We ran HSE on wurtzite MgSe [P63mc] (-0.75% uniaxial strain along [11-20]) and found that its computed min. direct gap is 3.694 eV. In experiments on unstrained MgSe (zincblende, F-43m), the band gap is 4.0 eV.
When MoPAs [Cmc2_1] is calculated with GGA-PBEsol, the compression modulus is 176 GPa.